hydroxylated β-Ga2O3(010), with 5.8 terminal OH and 5.8 bridging OH per nm², reaction O-H* + O-GaCl2* → (O)2GaCl* + HCl (later ligand exchange; following O-H* + GaCl3 → O-GaCl2* + HCl; the grafted Ga is bonded to one O and two OH of the surface), 1.37 nm² cell
functional: HSE06-D3(BJ)//r2SCAN+rVV10
remark: not checked against measurements
net reaction energy to the desorbed, separated products: 1.77 eV
energy of reaction to the separated products, best of the sites examined: 1.61 eV
energy change of reaction up to the adsorbed products: 1.37 eV
desorption energy of the volatile product: 0.40 eV